With r²SCAN+rVV10 with HSE06 band edges, we obtain for an aluminum vacancy in Cu2InAlTe4 [I-4, tetragonal] a transition level above valence band (0/-1) of 0.10 eV, a transition level below conduction band (0/-1) of 1.45 eV, a transition level above valence band (-1/-2) of 0.42 eV, a transition level below conduction band (-1/-2) of 1.12 eV, a transition level above valence band (-2/-3) of 0.78 eV and a transition level below conduction band (-2/-3) of 0.77 eV.
Calculations on O on F's site in BaSrCu2Se2F2 [P4mm] (in the growth that favours it most) with r²SCAN with HSE06 band edges yield a formation energy with Fermi level in mid gap of -0.53 eV.
Calculations on a defect pair of a nitrogen-for-oxygen substitution and an yttrium-for-lanthanum substitution in A-type La2O3 with hybrid DFT (HSE06) (remark: the host may rearrange around N_O–Y_La(+4)) yield a net spin moment (charge +4) of 1 μB.
Calculations on a (001)-oriented ThPS surface [P4/nmm, tetragonal] (terminated by S over Th) with DFT (r2SCAN) yield a tensile surface stress averaged over directions of 2.2 N/m.
Calculations on inverse spinel Fe3O4 with DFT (r2SCAN) yield a formation energy of -1.64 eV per atom. In experiments on it, the formation enthalpy is -1.6559 eV/atom (magnetite, 298.15 K).
With r²SCAN with HSE06 band edges, we obtain for a sulfur antisite on the indium site in Bi2In4S9 [P-3c1, trigonal] (4d (1/3, 2/3, z) with z = 0.02) (remark: further charges may be stable) a transition level above valence band (+1/-1) of 0.81 eV and a transition level below conduction band (+1/-1) of 1.14 eV.
Calculations on a (10-11)-oriented shandite-type Pd3Pb2Se2 surface (terminated by a half-occupied layer of PdPb over Se) with DFT (r2SCAN) yield a tensile surface stress averaged over directions of 0.9 N/m.
Calculations on a cadmium self-interstitial in Mg5CdO6 [C2/m, monoclinic] (at the chemical potential limit most favorable to the defect) with r²SCAN with HSE06 band edges yield a formation energy with Fermi level at valence band top (charge +2) of 3.03 eV, a formation energy with Fermi level at valence band top (charge 0) of 10.80 eV and a formation energy with Fermi level at valence band top (charge -1) of 15.80 eV.
Calculations on Nb on Sn's site next to a vacancy of Sn in rutile SnO2 [P42/mnm] with DFT (r2SCAN) (remark: Nb_Sn–v_Sn(+1) can rearrange into a lower defect; the host may rearrange around Nb_Sn–v_Sn(+1); Nb_Sn–v_Sn can rearrange into a lower defect; v_Sn(0) can rearrange into a lower defect; the host may rearrange around v_Sn(0); v_Sn can rearrange into a lower defect) yield a binding energy (positive if they attract) (Nb_Sn(+1) + v_Sn(0) → Nb_Sn–v_Sn(+1)) of 1.40 eV.
With hybrid DFT (HSE06), we obtain for a chemically disordered alloy of CuRh0.767Al0.233O2 [R-3m, rhombohedral] a theoretical band gap of 2.55 eV.
Calculations on an arsenic self-interstitial in SrCa8As6 [R-3, rhombohedral] with r²SCAN+rVV10 with HSE06 band edges yield a unpaired electrons (charge +1) of 0.00, a unpaired electrons (charge 0) of 1, a unpaired electrons (charge -1) of 0.00, a unpaired electrons (charge -2) of 1 and a unpaired electrons (charge -3) of 0.00.
With r²SCAN with HSE06 band edges, we obtain for a nickel vacancy in Ni2Sc2O7 [Fd-3m, cubic] (in equilibrium with the host's decomposition products) a formation energy with Fermi level at valence band top (charge +3) of 2.50 eV, a formation energy with Fermi level at valence band top (charge +1) of 4.06 eV, a formation energy with Fermi level at valence band top (charge 0) of 5.07 eV, a formation energy with Fermi level at valence band top (charge -1) of 6.41 eV, a formation energy with Fermi level at valence band top (charge -2) of 8.80 eV and a formation energy with Fermi level at valence band top (charge -3) of 10.90 eV.
With r²SCAN with HSE06 band edges, we obtain for Nb on Mo's site in La6MoO12 [R-3] a unpaired electrons (charge +1) of 0.00, a unpaired electrons (charge 0) of 1 and a unpaired electrons (charge -1) of 0.00.
With DFT (r2SCAN), we obtain for the (10-10) face of alpha-hexacelsian (BaAl2Si2O8) (terminated by a half-occupied layer of BaO2 over AlSiO) an outer atoms move out from slab middle (Ba) of 0.02 Å.
Calculations on a (101)-oriented ordered Sr0.5Ca0.5O surface [I41/amd, tetragonal] (terminated by SrO over CaO, from the bulk band edges) with hybrid DFT (HSE06) yield an ionization potential of 4.21 eV.
Calculations on B on Ga's site next to Si on As's site in zinc-blende GaAs [F-43m] with hybrid DFT (HSE06) (remark: B_Ga–Si_As(-1) can rearrange into a lower defect) yield a binding energy (positive if they attract) (Fermi level at the valence band's top) of 0.28 eV, a binding energy (positive if they attract) (Fermi level at mid-gap) of 0.28 eV, a binding energy (positive if they attract) (Fermi level at the conduction band's bottom) of 0.28 eV and a binding energy (positive if they attract) (between neutral defects) of 0.28 eV.
Calculations on S on P's site in zinc-blende GaP [F-43m] (in the growth that favours it most) with r²SCAN with HSE06 band edges yield a formation energy with Fermi level at valence band top (charge +1) of -0.58 eV, a formation energy with Fermi level at valence band top (charge 0) of 1.68 eV and a formation energy with Fermi level at valence band top (charge -1) of 4.26 eV.
With PBE0, we obtain for C on Al's site next to a vacancy of O in α-Al2O3 [R-3c] (remark: C_Al–v_O(-4) can rearrange into a lower defect; C_Al–v_O(-4) may not be converged; C_Al–v_O can rearrange into a lower defect; the host may rearrange around C_Al–v_O(-4); the host may rearrange around C_Al(-3)) a binding energy (positive if they attract) (C_Al(-3) + v_O(-1) → C_Al–v_O(-4)) of 2.17 eV.
Calculations on a magnesium-for-lanthanum substitution in BaLa2PdO5 [P4/mbm, tetragonal] (at the chemical potential limit most favorable to the defect) with r²SCAN with HSE06 band edges (remark: further charges may be stable) yield a formation energy with Fermi level in mid gap of 0.86 eV.
With DFT (r2SCAN), we obtain for a (10-17)-oriented NaNbN2 surface [R-3m, rhombohedral] (terminated by a half-occupied layer of Na over N) a tensile surface stress averaged over directions of -0.2 N/m.
Calculations on NiIr2F9 [P321, trigonal] with DFT (r2SCAN) yield a formation energy of -1.72 eV per atom.
With r²SCAN+rVV10 with HSE06 band edges, we obtain for S vacancy in Sb4Se3S3 [P21/m] (site 2e at 0.06 0.25 0.88, in the growth that favours it most) (remark: further charges may be stable) a formation energy with Fermi level in mid gap of 0.64 eV.
Calculations on interstitial O in Bi2O3 [P21/c] with r²SCAN with HSE06 band edges (remark: further charges may be stable) yield a transition level above valence band (0/-2) of 1.08 eV and a transition level below conduction band (0/-2) of 2.25 eV.
With r²SCAN with HSE06 band edges, we obtain for an oxygen self-interstitial in rhombohedral LaGaO3 [R-3c, rhombohedral] (remark: further charges may be stable) a transition level above valence band (0/-2) of 2.94 eV and a transition level below conduction band (0/-2) of 2.53 eV.